Simulation summary

| compound | space group | case | theory | remark | energy of substitution [eV] |
|---|---|---|---|---|---|
| V3RuRh4 | Amm2 | Mn substituting for V (site 1 of 3), 1 in 12 | r2SCAN | doubtful: the cells may be in different spin or electronic states, so their differences needn't come from the stated change | 0.07 |